Computed values

We ran RPBE//rev-vdW-DF2 on the decomposition of surface-bound SiH(CH3)3 to surface-bound Si(CH3)3 and H on Mo(110) with 10.7 coadsorbed O atoms per nm² (slab area 1.12 × 10⁻¹⁴ cm² per cell) (remark: the layer has a lower arrangement that the search missed; the barrier may be too high, as the path starts above the reactants' lowest state; the saddle has no imaginary mode on a rigid slab; any barrier to entering the layer is left out) and found that its saddle-point energy with respect to the gaseous reactant is 1.17 eV.
When the reaction ScI3* → ScI2* + I* on Al/Sc-terminated Al3Sc(111) precovered with 3.4 CH3CH(CH2)CH3 per nm² (1.16 nm² cell) is calculated with r²SCAN+rVV10//rev-vdW-DF2 (remark: the same calculation in rev-vdW-DF2 missed its lab check on clean surfaces' barriers; the barrier may be too high, as the path starts above the reactants' lowest state; the saddle has no imaginary mode on a rigid slab; the layer rearranges into a higher form than its reference, and a lower one may exist; any barrier to entering the layer is left out), the saddle-point energy with respect to the gaseous reactant is -0.89 eV.
When SiH3CH3* splitting into CH3* and SiH3* on the (112) facet of tetragonal MoSi2, Si-terminated, with 1.8 C6H6 per nm² preadsorbed (slab area 1.65 × 10⁻¹⁴ cm² per cell) is calculated with RPBE//rev-vdW-DF2, the saddle-point energy with respect to the gaseous reactant is 2.09 eV.
We ran RPBE//rev-vdW-DF2 on the reaction HCOOH* → HCO* + OH* on Ru(10-15) precovered with 2.4 Me-amd per nm² (1.69 nm² cell, Me-amd: N,N'-dimethylacetamidinate) (remark: any barrier to entering the layer is left out) and found that its saddle-point energy with respect to the gaseous reactant is 0.84 eV.